First-principles data

monoclinic ZrO2 (space group P21/c, monoclinic), Ga on the Zr site paired with N on the O site, charge +3, spin 1/2, on the O site with 3 Zr at a mean 2.09 Å, about C1 symmetry, nucleus: Zr with 7 O at 2.03 to 2.43 Å, 3.44 Å from the atom with the most spin | PBEsol on HSE06 geometries (remark: the isotropic part is numerically unsure by about 3 MHz; the isotropic part lacks core polarization) | isotropic ⁹¹Zr hyperfine coupling a: -4.64 MHz